{"formula": "Sn2S3Se", "case": "atomically thin sheet", "xc": "LDA", "remark": "doubtful", "valence band maximum below the vacuum level [eV]": 6.49}
{"formula": "WSSe", "case": "atomically thin sheet, biaxial in-plane strain ε = +2%", "xc": "PBE", "remark": "doubtful", "valence band maximum below the vacuum level [eV]": 5.71}
{"formula": "ZnPt3Se4", "case": "atomically thin sheet", "xc": "PBE", "remark": "doubtful", "valence band maximum below the vacuum level [eV]": 5.48}
{"formula": "germanium(IV) sulfide (GeS2)", "case": "atomically thin sheet, biaxial in-plane strain ε = +1.6%", "xc": "HSE06", "valence band maximum below the vacuum level [eV]": 6.57}
{"formula": "SnGeSSe3", "case": "sheet", "xc": "r²SCAN", "remark": "doubtful", "valence band maximum below the vacuum level [eV]": 6.31}
{"formula": "lead(II) selenide (PbSe)", "case": "atomically thin sheet, biaxial in-plane strain ε = +2.4%", "xc": "optB88-vdW", "valence band maximum below the vacuum level [eV]": 4.92}
{"formula": "GeSe", "case": "sheet", "xc": "LDA", "valence band maximum below the vacuum level [eV]": 4.45}
{"formula": "InSbTe3", "case": "sheet, -2% biaxial strain in its plane", "xc": "PBEsol", "remark": "doubtful", "valence band maximum below the vacuum level [eV]": 4.65}
{"formula": "Sb2Se2Te", "case": "atomically thin sheet", "xc": "PBEsol", "remark": "doubtful", "valence band maximum below the vacuum level [eV]": 4.98}
{"formula": "BiSbSTe2", "case": "atomically thin sheet", "xc": "TPSS", "valence band maximum below the vacuum level [eV]": 5.26}
{"formula": "Sn3S5Se", "case": "sheet", "xc": "PBE", "remark": "doubtful", "valence band maximum below the vacuum level [eV]": 6.33}
{"formula": "SnGeS2Se2", "case": "sheet, -2% uniaxial strain along a shortest lattice vector", "xc": "PBEsol", "valence band maximum below the vacuum level [eV]": 5.58}
{"formula": "BiSbS3", "case": "sheet", "xc": "PBEsol", "remark": "doubtful", "valence band maximum below the vacuum level [eV]": 6.09}
{"formula": "platinum diselenide (PtSe2)", "case": "atomically thin sheet", "xc": "PBEsol", "valence band maximum below the vacuum level [eV]": 5.73}
{"formula": "indium monosulfide (InS)", "case": "atomically thin sheet", "xc": "HSE06@PBE", "valence band maximum below the vacuum level [eV]": 6.92}
{"formula": "nickel(II) bromide (NiBr2)", "case": "atomically thin sheet, in-plane uniaxial ε = +2%, ⊥ shortest lattice translation", "xc": "PBE", "valence band maximum below the vacuum level [eV]": 6.06}